Simulation summary

Q: What does optB86b-vdW give for a monolayer of CdCl2 stacked on an identically oriented HfSe2 monolayer in the AbC AbC arrangement (stacking sequence read from the bottom up, capital letters denote anions, lattice-matched by strain) (remark: not checked against measurements)?
A: The electrostatic potential step (vacuum above minus below) is 59.6 mV, the interlayer shear mode of rigid layers is 15.2 cm-1 and the interlayer breathing mode of rigid layers is 29.4 cm-1.

Task: estimate the r²SCAN+rVV10//rev-vdW-DF2 result for the decomposition of adsorbed AlH(CH3)2 to adsorbed Al(CH3)2 and adsorbed H on aluminum-terminated θ-CuAl2(001) with 6.8 preadsorbed iodine atoms per square nanometer (supercell area of 1.46 nm²) (remark: the same calculation in rev-vdW-DF2 missed its lab check on clean surfaces' barriers; the surface itself rearranges; the layer rearranges into a higher form than its reference, and a lower one may exist; any barrier to entering the layer is left out).
Answer: energy of the transition state relative to the gas-phase reactant -0.30 eV

Q: What does PBEsol ΔSCF on HSE06 geometries give for an O atom (bonded to 1 H at 0.96 Å and 2 Al at 1.80 to 1.88 Å; bonded to the added H; 3.0 Å into the amorphous Al2O3 from the interface) at an O vacancy with added 2 H (charge +4; 2.4 Å into the amorphous Al2O3 from the interface) in a stack of amorphous Al2O3 on amorphous SiO2 (remark: atoms' shifts narrowly missed their lab check; one small model of the interface; includes a wider rearrangement of the stack; an unsure alignment; atoms move off their sites; the passivant doesn't stay bonded at the defect)?
A: The core-level O 1s binding-energy shift (relative to the mean line inside the amorphous Al2O3 without the defect) is 3.54 eV, the initial-state part of the O 1s shift (relative to the mean line inside the amorphous Al2O3 without the defect) is 3.06 eV and the final-state (screening) part of the O 1s shift (relative to the mean line inside the amorphous Al2O3 without the defect) is 0.48 eV.

Task: estimate the r²SCAN+rVV10 result for an O atom (bonded to H and C, and to Hf of the surface; donating an H bond to O) of intact adsorbed MeOH on bare non-crystalline HfO2 (at a coverage of 0.84/nm²) (remark: one small patch, and a learned potential made the glass; at best metastable, as a reacted form is lower).
Answer: bond length O-H 1.01 Å, bond length O-C 1.44 Å, bond length O-Hf (to the surface) 2.20 Å, hydrogen-bond length from H to its acceptor (donated to O) 1.71 Å and height above the adsorbate-free surface's top heavy atom 0.1 Å

Task: estimate the r²SCAN+rVV10 result for a gain peak (mostly the antisymmetric C-H stretch of CH3 bonded to Pt) in the infrared difference spectrum (after less before, reacting groups only, field normal to the surface, 20 cm-1 line width) of the step Pt(MeCp)Me3 → Pt(MeCp)Me2* + Me* on Ru(0001), with a quarter layer of O in hcp hollows (2×2) (1.0 nm² cell) (remark: such values missed their lab check in r2SCAN+rVV10; the product may have lower forms).
Answer: harmonic wavenumber 3091 cm-1

Task: estimate the binary-encounter-Bethe (BEB) theory on G0W0 levels//ωB97X-D3(BJ) result for gaseous GeH2Ph (name: dihydrido(phenyl)germanium) (remark: not checked against measurements).
Answer: total electron-impact ionization cross section at 8 eV 0.0434 Å², total electron-impact ionization cross section at 10 eV 0.554 Å², total electron-impact ionization cross section at 12 eV 1.61 Å², total electron-impact ionization cross section at 15 eV 3.97 Å², total electron-impact ionization cross section at 20 eV 8.14 Å² and total electron-impact ionization cross section at 30 eV 13.9 Å²

Q: What does PBEsol on r²SCAN geometries give for La diffusion via vacancies in TiN (Fm-3m, cubic) (Ti-site substitutional–vacancy pair, vacancy also on the Ti site) (remark: the same calculation in r2SCAN missed its lab check)?
A: The activation energy of diffusion at a fixed vacancy concentration is 3.37 eV.

Task: estimate the r2SCAN result for a vacancy–Ge defect pair (VN–GeGa) in wurtzite GaN (M_tot = 0 μ_B at q = +2, M_tot = 1 μ_B at q = +1, metastable state at q = +1) (remark: the pair isn't bound at some charges; such values missed their lab check).
Answer: emission width at 0 K (hole capture at charge +1) 0.35 eV